Relaxed structures from a DFT study of RuCl2(CO)3 adsorbed on Ru(0001) precovered with 15.7 Zn per nm²

They can include metastable forms and reference structures, such as a clean host or a free molecule. Learned potentials proposed many of the starting structures, and made any amorphous part.

A slab (C3Cl2O3Ru101Zn25), relaxed in rev-vdW-DF2 with the first 50 atoms held:
134
Lattice="13.5531 0 0 -6.7765 11.7373 0 0 0 27.5" pbc="T T F"
Ru 0 1.565 6
Ru 2.711 1.565 6
Ru 5.421 1.565 6
Ru 8.132 1.565 6
Ru 10.842 1.565 6
Ru -1.355 3.912 6
Ru 1.355 3.912 6
Ru 4.066 3.912 6
Ru 6.777 3.912 6
Ru 9.487 3.912 6
Ru -2.711 6.26 6
Ru 0 6.26 6
Ru 2.711 6.26 6
Ru 5.421 6.26 6
Ru 8.132 6.26 6
Ru -4.066 8.607 6
Ru -1.355 8.607 6
Ru 1.355 8.607 6
Ru 4.066 8.607 6
Ru 6.776 8.607 6
Ru -5.421 10.955 6
Ru -2.711 10.955 6
Ru 0 10.955 6
Ru 2.711 10.955 6
Ru 5.421 10.955 6
Ru 1.355 0.782 8.138
Ru 4.066 0.782 8.138
Ru 6.777 0.782 8.138
Ru 9.487 0.782 8.138
Ru 12.198 0.782 8.138
Ru 0 3.13 8.138
Ru 2.711 3.13 8.138
Ru 5.421 3.13 8.138
Ru 8.132 3.13 8.138
Ru 10.843 3.13 8.138
Ru -1.355 5.477 8.138
Ru 1.355 5.477 8.138
Ru 4.066 5.477 8.138
Ru 6.777 5.477 8.138
Ru 9.487 5.477 8.138
Ru -2.711 7.825 8.138
Ru 0 7.825 8.138
Ru 2.711 7.825 8.138
Ru 5.421 7.825 8.138
Ru 8.132 7.825 8.138
Ru -4.066 10.172 8.138
Ru -1.355 10.172 8.138
Ru 1.355 10.172 8.138
Ru 4.066 10.172 8.138
Ru 6.777 10.172 8.138
Ru -0.001 1.563 10.264
Ru 2.712 1.563 10.268
Ru 5.42 1.564 10.277
Ru 8.131 1.563 10.26
Ru 10.842 1.566 10.255
Ru -1.359 3.914 10.261
Ru 1.355 3.914 10.266
Ru 4.07 3.915 10.263
Ru 6.777 3.91 10.261
Ru 9.488 3.912 10.265
Ru -2.709 6.26 10.261
Ru 0 6.259 10.267
Ru 2.711 6.258 10.271
Ru 5.418 6.261 10.26
Ru 8.134 6.261 10.267
Ru -4.066 8.61 10.262
Ru -1.354 8.608 10.265
Ru 1.355 8.609 10.263
Ru 4.064 8.609 10.259
Ru 6.777 8.609 10.265
Ru -5.422 10.952 10.259
Ru -2.711 10.957 10.267
Ru 0.001 10.955 10.263
Ru 2.71 10.954 10.254
Ru 5.421 10.954 10.254
Ru 12.186 0.774 12.341
Ru 6.789 5.485 12.342
Ru 1.357 0.784 12.369
Ru 4.058 0.791 12.392
Ru 6.786 0.778 12.368
Ru 9.496 0.777 12.352
Ru 0.001 3.129 12.365
Ru 2.696 3.123 12.351
Ru 5.431 3.125 12.389
Ru 8.147 3.127 12.352
Ru 10.84 3.124 12.357
Ru -1.359 5.476 12.355
Ru 1.358 5.468 12.382
Ru 4.066 5.488 12.384
Ru 9.49 5.476 12.36
Ru -2.709 7.825 12.361
Ru -0.001 7.829 12.357
Ru 2.713 7.833 12.362
Ru 5.426 7.836 12.353
Ru 8.132 7.826 12.36
Ru -4.069 10.166 12.353
Ru -1.351 10.165 12.356
Ru 1.363 10.173 12.352
Ru 4.067 10.178 12.353
Ru 6.77 10.172 12.354
Zn -0.073 1.527 14.517
Zn 8.182 1.556 14.534
Zn -1.383 3.915 14.538
Zn 4.04 3.886 14.467
Zn 6.856 3.953 14.506
Zn -0.033 6.267 14.543
Zn 2.657 6.337 14.542
Zn 5.506 6.312 14.509
Zn 4.078 8.648 14.537
Zn -5.435 10.928 14.532
Zn -2.723 10.917 14.531
Zn 0.023 10.922 14.545
Zn 5.471 1.496 14.552
Zn 2.647 1.556 14.586
Zn 10.836 1.559 14.557
Zn 1.31 3.877 14.568
Zn 9.505 3.916 14.564
Zn -2.706 6.263 14.558
Zn 8.17 6.278 14.564
Zn -4.062 8.606 14.558
Zn -1.359 8.603 14.56
Zn 1.343 8.635 14.554
Zn 6.79 8.625 14.564
Zn 2.712 10.954 14.557
Zn 5.412 10.951 14.556
Cl 3.616 5.505 16.743
Cl 5.235 2.333 16.854
Ru 2.831 3.091 17.062
C 2.297 1.298 17.287
C 1.059 3.687 17.31
O 1.963 0.268 17.693
O 0.025 4.003 17.719
C 3.247 3.347 18.94
O 3.414 3.435 20.071

A slab (C3Cl2O3Ru101Zn25), relaxed in rev-vdW-DF2 with the first 50 atoms held:
134
Lattice="13.5531 0 0 -6.7765 11.7373 0 0 0 27.5" pbc="T T F"
Ru 0 1.565 6
Ru 2.711 1.565 6
Ru 5.421 1.565 6
Ru 8.132 1.565 6
Ru 10.842 1.565 6
Ru -1.355 3.912 6
Ru 1.355 3.912 6
Ru 4.066 3.912 6
Ru 6.777 3.912 6
Ru 9.487 3.912 6
Ru -2.711 6.26 6
Ru 0 6.26 6
Ru 2.711 6.26 6
Ru 5.421 6.26 6
Ru 8.132 6.26 6
Ru -4.066 8.607 6
Ru -1.355 8.607 6
Ru 1.355 8.607 6
Ru 4.066 8.607 6
Ru 6.776 8.607 6
Ru -5.421 10.955 6
Ru -2.711 10.955 6
Ru 0 10.955 6
Ru 2.711 10.955 6
Ru 5.421 10.955 6
Ru 1.355 0.782 8.138
Ru 4.066 0.782 8.138
Ru 6.777 0.782 8.138
Ru 9.487 0.782 8.138
Ru 12.198 0.782 8.138
Ru 0 3.13 8.138
Ru 2.711 3.13 8.138
Ru 5.421 3.13 8.138
Ru 8.132 3.13 8.138
Ru 10.843 3.13 8.138
Ru -1.355 5.477 8.138
Ru 1.355 5.477 8.138
Ru 4.066 5.477 8.138
Ru 6.777 5.477 8.138
Ru 9.487 5.477 8.138
Ru -2.711 7.825 8.138
Ru 0 7.825 8.138
Ru 2.711 7.825 8.138
Ru 5.421 7.825 8.138
Ru 8.132 7.825 8.138
Ru -4.066 10.172 8.138
Ru -1.355 10.172 8.138
Ru 1.355 10.172 8.138
Ru 4.066 10.172 8.138
Ru 6.777 10.172 8.138
Ru 0 1.565 10.258
Ru 2.712 1.564 10.265
Ru 5.42 1.564 10.263
Ru 8.132 1.566 10.259
Ru 10.843 1.567 10.253
Ru -1.357 3.911 10.253
Ru 1.354 3.914 10.262
Ru 4.067 3.918 10.269
Ru 6.778 3.913 10.259
Ru 9.488 3.912 10.254
Ru -2.712 6.26 10.258
Ru 0.001 6.258 10.261
Ru 2.711 6.26 10.279
Ru 5.42 6.261 10.275
Ru 8.133 6.258 10.259
Ru -4.066 8.608 10.263
Ru -1.355 8.608 10.265
Ru 1.358 8.606 10.268
Ru 4.066 8.607 10.279
Ru 6.772 8.604 10.269
Ru -5.42 10.954 10.265
Ru -2.711 10.955 10.258
Ru 0 10.955 10.265
Ru 2.713 10.955 10.261
Ru 5.419 10.955 10.262
Ru 9.489 0.796 12.346
Ru 12.199 0.797 12.345
Ru -0.012 3.122 12.345
Ru 5.433 3.118 12.35
Ru 8.145 3.125 12.346
Ru -1.367 5.469 12.346
Ru 9.498 5.468 12.346
Ru -0.013 7.826 12.349
Ru 8.148 7.82 12.35
Ru 1.348 10.184 12.349
Ru 1.355 0.783 12.36
Ru 4.067 0.781 12.358
Ru 6.78 0.782 12.36
Ru 2.706 3.12 12.353
Ru 10.844 3.129 12.362
Ru 1.347 5.471 12.379
Ru 4.077 5.48 12.401
Ru 6.773 5.48 12.374
Ru -2.708 7.822 12.36
Ru 2.711 7.824 12.404
Ru 5.425 7.814 12.401
Ru -4.064 10.172 12.358
Ru -1.354 10.172 12.36
Ru 4.067 10.183 12.379
Ru 6.783 10.181 12.353
Zn 4.085 3.841 14.498
Zn 1.318 3.853 14.516
Zn 6.813 3.879 14.514
Zn 2.671 6.249 14.546
Zn 8.179 6.245 14.514
Zn -0.075 6.262 14.516
Zn 4.056 8.647 14.546
Zn 6.848 8.627 14.498
Zn 1.277 8.652 14.511
Zn 2.671 11.019 14.516
Zn 5.454 11.017 14.516
Zn 2.712 1.548 14.561
Zn 5.423 1.542 14.554
Zn -0.003 1.567 14.56
Zn 8.133 1.576 14.557
Zn 10.842 1.573 14.557
Zn -1.362 3.909 14.557
Zn 9.498 3.906 14.557
Zn -2.72 6.253 14.557
Zn -4.045 8.617 14.554
Zn -1.375 8.617 14.564
Zn -5.406 10.962 14.561
Zn -2.713 10.956 14.559
Zn -0.018 10.967 14.564
Zn 5.485 6.224 14.662
Cl 2.607 5.915 16.913
Cl 4.306 8.871 16.913
Ru 4.985 6.515 17.355
C 5.459 4.715 17.56
C 6.778 7.011 17.56
O 5.753 3.626 17.809
O 7.867 7.306 17.81
C 4.548 6.766 19.242
O 4.42 6.839 20.38

A slab (C3Cl2O3Ru101Zn25), relaxed in rev-vdW-DF2 with the first 50 atoms held:
134
Lattice="13.5531 0 0 -6.7765 11.7373 0 0 0 27.5" pbc="T T F"
Ru 0 1.565 6
Ru 2.711 1.565 6
Ru 5.421 1.565 6
Ru 8.132 1.565 6
Ru 10.842 1.565 6
Ru -1.355 3.912 6
Ru 1.355 3.912 6
Ru 4.066 3.912 6
Ru 6.777 3.912 6
Ru 9.487 3.912 6
Ru -2.711 6.26 6
Ru 0 6.26 6
Ru 2.711 6.26 6
Ru 5.421 6.26 6
Ru 8.132 6.26 6
Ru -4.066 8.607 6
Ru -1.355 8.607 6
Ru 1.355 8.607 6
Ru 4.066 8.607 6
Ru 6.776 8.607 6
Ru -5.421 10.955 6
Ru -2.711 10.955 6
Ru 0 10.955 6
Ru 2.711 10.955 6
Ru 5.421 10.955 6
Ru 1.355 0.782 8.138
Ru 4.066 0.782 8.138
Ru 6.777 0.782 8.138
Ru 9.487 0.782 8.138
Ru 12.198 0.782 8.138
Ru 0 3.13 8.138
Ru 2.711 3.13 8.138
Ru 5.421 3.13 8.138
Ru 8.132 3.13 8.138
Ru 10.843 3.13 8.138
Ru -1.355 5.477 8.138
Ru 1.355 5.477 8.138
Ru 4.066 5.477 8.138
Ru 6.777 5.477 8.138
Ru 9.487 5.477 8.138
Ru -2.711 7.825 8.138
Ru 0 7.825 8.138
Ru 2.711 7.825 8.138
Ru 5.421 7.825 8.138
Ru 8.132 7.825 8.138
Ru -4.066 10.172 8.138
Ru -1.355 10.172 8.138
Ru 1.355 10.172 8.138
Ru 4.066 10.172 8.138
Ru 6.777 10.172 8.138
Ru 0.003 1.563 10.274
Ru 2.708 1.564 10.275
Ru 5.42 1.563 10.268
Ru 8.132 1.567 10.258
Ru 10.845 1.563 10.265
Ru -1.353 3.911 10.265
Ru 1.356 3.912 10.267
Ru 4.063 3.911 10.267
Ru 6.776 3.912 10.267
Ru 9.486 3.913 10.263
Ru -2.712 6.259 10.258
Ru 0 6.261 10.255
Ru 2.709 6.262 10.254
Ru 5.422 6.26 10.259
Ru 8.132 6.26 10.267
Ru -4.065 8.61 10.268
Ru -1.353 8.608 10.253
Ru 1.356 8.607 10.259
Ru 4.064 8.608 10.254
Ru 6.776 8.611 10.267
Ru -5.422 10.957 10.276
Ru -2.709 10.954 10.269
Ru 0.001 10.953 10.253
Ru 2.71 10.954 10.255
Ru 5.422 10.955 10.267
Ru 6.791 0.773 12.347
Ru 9.481 0.776 12.349
Ru -1.353 5.486 12.349
Ru 1.355 5.497 12.34
Ru 4.066 5.492 12.346
Ru -2.695 7.817 12.346
Ru 5.408 7.818 12.346
Ru -1.334 10.16 12.34
Ru 4.049 10.163 12.34
Ru 1.344 0.789 12.412
Ru 4.075 0.783 12.379
Ru 12.204 0.793 12.379
Ru -0.006 3.119 12.38
Ru 2.714 3.133 12.385
Ru 5.429 3.133 12.36
Ru 8.134 3.128 12.36
Ru 10.835 3.134 12.352
Ru 6.775 5.478 12.36
Ru 9.49 5.477 12.36
Ru 0.003 7.826 12.358
Ru 2.711 7.825 12.361
Ru 8.133 7.817 12.36
Ru -4.062 10.165 12.379
Ru 1.356 10.169 12.358
Ru 6.775 10.168 12.385
Zn 2.75 1.583 14.547
Zn 5.5 1.563 14.52
Zn 10.793 1.58 14.517
Zn -1.393 3.947 14.517
Zn 1.334 3.982 14.494
Zn 4.106 3.976 14.518
Zn -4.024 8.539 14.519
Zn 6.741 8.542 14.518
Zn -5.417 10.912 14.546
Zn -2.635 10.912 14.506
Zn 5.35 10.938 14.494
Zn 8.141 1.565 14.558
Zn 6.789 3.919 14.562
Zn 9.475 3.919 14.563
Zn 8.133 6.246 14.562
Zn -2.706 6.252 14.558
Zn -0.002 6.282 14.551
Zn 2.707 6.273 14.557
Zn 5.419 6.262 14.562
Zn -1.339 8.598 14.558
Zn 1.357 8.607 14.56
Zn 4.052 8.604 14.557
Zn 0.016 10.946 14.558
Zn 2.691 10.945 14.55
Zn -0.054 1.593 14.663
Cl 2.871 1.87 16.918
Cl -5.59 10.648 16.917
Ru 0.491 1.266 17.352
C 0.008 3.063 17.547
C 12.253 0.759 17.55
O 11.164 0.46 17.794
O -0.294 4.151 17.79
C 0.92 1.023 19.24
O 1.044 0.958 20.378

A slab (C3Cl2O3Ru101Zn25), relaxed in rev-vdW-DF2 with the first 50 atoms held:
134
Lattice="13.5531 0 0 -6.7765 11.7373 0 0 0 27.5" pbc="T T F"
Ru 0 1.565 6
Ru 2.711 1.565 6
Ru 5.421 1.565 6
Ru 8.132 1.565 6
Ru 10.842 1.565 6
Ru -1.355 3.912 6
Ru 1.355 3.912 6
Ru 4.066 3.912 6
Ru 6.777 3.912 6
Ru 9.487 3.912 6
Ru -2.711 6.26 6
Ru 0 6.26 6
Ru 2.711 6.26 6
Ru 5.421 6.26 6
Ru 8.132 6.26 6
Ru -4.066 8.607 6
Ru -1.355 8.607 6
Ru 1.355 8.607 6
Ru 4.066 8.607 6
Ru 6.776 8.607 6
Ru -5.421 10.955 6
Ru -2.711 10.955 6
Ru 0 10.955 6
Ru 2.711 10.955 6
Ru 5.421 10.955 6
Ru 1.355 0.782 8.138
Ru 4.066 0.782 8.138
Ru 6.777 0.782 8.138
Ru 9.487 0.782 8.138
Ru 12.198 0.782 8.138
Ru 0 3.13 8.138
Ru 2.711 3.13 8.138
Ru 5.421 3.13 8.138
Ru 8.132 3.13 8.138
Ru 10.843 3.13 8.138
Ru -1.355 5.477 8.138
Ru 1.355 5.477 8.138
Ru 4.066 5.477 8.138
Ru 6.777 5.477 8.138
Ru 9.487 5.477 8.138
Ru -2.711 7.825 8.138
Ru 0 7.825 8.138
Ru 2.711 7.825 8.138
Ru 5.421 7.825 8.138
Ru 8.132 7.825 8.138
Ru -4.066 10.172 8.138
Ru -1.355 10.172 8.138
Ru 1.355 10.172 8.138
Ru 4.066 10.172 8.138
Ru 6.777 10.172 8.138
Ru 0.003 1.563 10.266
Ru 2.714 1.563 10.274
Ru 5.419 1.564 10.276
Ru 8.13 1.563 10.268
Ru 10.842 1.567 10.258
Ru -1.357 3.913 10.263
Ru 1.358 3.911 10.264
Ru 4.066 3.912 10.266
Ru 6.774 3.911 10.267
Ru 9.487 3.912 10.267
Ru -2.71 6.26 10.267
Ru -0.002 6.26 10.258
Ru 2.711 6.261 10.255
Ru 5.42 6.262 10.254
Ru 8.132 6.26 10.259
Ru -4.066 8.611 10.267
Ru -1.355 8.61 10.268
Ru 1.357 8.608 10.253
Ru 4.067 8.607 10.259
Ru 6.774 8.608 10.254
Ru -5.42 10.955 10.268
Ru -2.711 10.957 10.275
Ru 0.001 10.954 10.269
Ru 2.711 10.953 10.252
Ru 5.42 10.954 10.255
Ru 9.503 0.773 12.346
Ru 12.192 0.776 12.35
Ru 1.357 5.487 12.349
Ru 4.065 5.497 12.34
Ru 6.776 5.492 12.346
Ru 0.015 7.817 12.347
Ru 8.119 7.817 12.346
Ru 1.377 10.16 12.34
Ru 6.759 10.163 12.34
Ru 1.363 0.793 12.381
Ru 4.054 0.789 12.412
Ru 6.785 0.782 12.38
Ru -0.008 3.135 12.352
Ru 2.704 3.121 12.378
Ru 5.424 3.133 12.384
Ru 8.139 3.133 12.361
Ru 10.844 3.128 12.36
Ru -1.353 5.477 12.36
Ru 9.486 5.479 12.36
Ru -2.71 7.816 12.359
Ru 2.713 7.826 12.358
Ru 5.422 7.825 12.361
Ru -4.067 10.168 12.385
Ru -1.352 10.164 12.379
Ru 4.066 10.17 12.358
Zn -0.047 1.579 14.517
Zn 5.458 1.583 14.546
Zn 8.214 1.563 14.517
Zn 1.316 3.949 14.518
Zn 4.046 3.982 14.494
Zn 6.814 3.976 14.518
Zn 2.708 6.282 14.55
Zn -4.1 8.54 14.518
Zn -1.316 8.542 14.522
Zn -5.493 10.939 14.495
Zn -2.706 10.911 14.548
Zn 0.074 10.908 14.506
Zn 10.853 1.565 14.558
Zn -1.367 3.919 14.563
Zn 9.5 3.919 14.562
Zn -2.71 6.246 14.562
Zn 0.004 6.253 14.559
Zn 5.417 6.274 14.556
Zn 8.129 6.261 14.562
Zn 1.371 8.598 14.558
Zn 4.067 8.607 14.56
Zn 6.763 8.604 14.556
Zn 2.726 10.945 14.558
Zn 5.402 10.945 14.551
Zn 2.665 1.608 14.662
Cl 5.657 1.847 16.914
Cl -2.938 10.705 16.92
Ru 3.251 1.351 17.35
C 1.435 0.941 17.535
C 2.864 3.171 17.558
O 0.33 0.704 17.774
O 2.625 4.273 17.807
C 3.661 1.078 19.238
O 3.765 0.98 20.377
